a-InGaZnO4, O atom (bonded to 1 In, 1 Ga and 1 Zn at 1.86 to 2.16 Å), defect-free, quenched sample 7 by r2SCAN with semicore states (remark: such values missed their lab check; a learned potential made the glass; the sign means little, as η is near 1) → ¹⁷O quadrupole coupling constant (C_Q) -4.29 MHz